Calculated properties

With GGA-PBEsol, we obtain for Pb3Hg3SeTe2S3 (space group Cm) an enthalpy of mixing ΔH_mix from the Cm end members Pb₃Hg₃SeTe₅ and Pb₃Hg₃SeS₅ of 32.12 meV/atom.
Calculations on Pb₃Hg₃SeTeS₄ (space group No. 8) with HSE06 hybrid DFT (remark: doubtful: it includes the strain energy of another functional's geometry) yield an enthalpy of mixing ΔH_mix from the Cm end members Pb₃Hg₃SeTe₅ and Pb₃Hg₃SeS₅ of 27.51 meV/atom.